First-principles data

Formula	Case	Functional	Remark	Result
wz-AlN:Zn,Hf with 8.33% Zn and 8.33% Hf as percentages of all cation sites	(0001) growth plane, +2% biaxial strain, one quasi-random Al40Zn4Hf4N48 simulation cell, free of domain walls	LDA	the same calculation in r2SCAN+rVV10 missed its lab check	piezoelectric constant d33,f of a clamped film (along its normal) 9.68 pm/V
wurtzite GaN with Lu on 33.3% of the cation sites	(0001) film at -3% biaxial strain, one quasi-random Ga32Lu16N48 cell, single domain	r2SCAN+rVV10	this method missed its lab check	piezoelectric constant d33,f of a clamped film (along its normal) 3.11 pm/V
vacancy-compensated Gd-doped Pca2₁ Hf0.5Zr0.5O2, Gd on 12.5% of cation sites and vacancies on 3.12% of O sites	biaxially strained (0%) (001) film, one Hf14Zr14Gd4O62 special quasi-random supercell, monodomain state, direction 1 the long axis and direction 3 the polar axis, with P measured from fluorite	r2SCAN	not checked against measurements	piezoelectric constant d33,f of a clamped film (along its normal) -1.76 pm/V
wurtzite Al0.67Sc0.33N with La on 8.33% of the cation sites	(0001) film at +1% biaxial strain, one quasi-random Al28Sc16La4N48 cell, single domain	LDA	the same calculation in r2SCAN+rVV10 missed its lab check	piezoelectric constant d33,f of a clamped film (along its normal) 15.75 pm/V
Y-substituted wurtzite Al0.75Sc0.25N (16.7% cation-site substitution)	(0001) growth plane, -3% biaxial strain, one quasi-random Al28Sc12Y8N48 simulation cell, free of domain walls	r2SCAN+rVV10	this method missed its lab check	piezoelectric constant d33,f of a clamped film (along its normal) 7.04 pm/V
Sc-substituted wurtzite GaN (33.3% cation-site substitution)	(0001) growth plane, -3% biaxial strain, one quasi-random Ga32Sc16N48 simulation cell, free of domain walls	LDA	the same calculation in r2SCAN+rVV10 missed its lab check	piezoelectric constant d33,f of a clamped film (along its normal) 2.68 pm/V
wurtzite-structure Al0.75Sc0.25N with 6.25% anion-site occupancy by oxygen and 2.08% charge-compensating metal-site vacancies	(0001) growth plane, -1% biaxial strain, one quasi-random Al35Sc12N45O3 simulation cell, free of domain walls	r2SCAN	the same calculation in r2SCAN+rVV10 missed its lab check	piezoelectric constant d33,f of a clamped film (along its normal) 6.29 pm/V
vacancy-compensated Ba-doped Pca2₁ ZrO2, Ba on 3.12% of cation sites and vacancies on 1.56% of O sites	biaxially strained (+2%) (001) film, one Zr31BaO63 special quasi-random supercell, monodomain state, direction 1 the long axis and direction 3 the polar axis, with P measured from fluorite	r2SCAN	not checked against measurements	piezoelectric constant d33,f of a clamped film (along its normal) -6.62 pm/V
wz-Al0.67Sc0.33N:Zn,Hf with 8.33% Zn and 8.33% Hf as percentages of all cation sites	zero pressure, one Al24Sc16Hf4Zn4N48 SQS, single-domain state	r2SCAN	the same calculation in r2SCAN+rVV10 missed its lab check; functionals disagree widely	piezoelectric constant d33,f of a clamped film (along c) 17.85 pm/V
wurtzite-structure AlN with 6.25% cation-site occupancy by zirconium and 2.08% charge-compensating metal-site vacancies	(0001) growth plane, +3% biaxial strain, one quasi-random Al44Zr3N48 simulation cell, free of domain walls	r2SCAN	the same calculation in r2SCAN+rVV10 missed its lab check	piezoelectric constant d33,f of a clamped film (along its normal) 11.32 pm/V
polar orthorhombic (Pca21) Hf0.5Zr0.5O2 with Mg on 3.12% of the cation sites and compensating vacancies on 1.56% of the O sites	(111) film at -2% biaxial strain, one quasi-random Zr16Hf15MgO63 cell, single domain, axis 1 the long one and 3 along the polarization as counted from fluorite	r2SCAN	not checked against measurements	piezoelectric constant d33,f of a clamped film (along its normal) -3.55 pm/V
wz-AlN:Mg,Hf with 25% Mg and 25% Hf as percentages of all cation sites	zero pressure, one Al24Mg12Hf12N48 SQS, single-domain state	r2SCAN	the same calculation in r2SCAN+rVV10 missed its lab check	piezoelectric constant d33,f of a clamped film (along c) 19.47 pm/V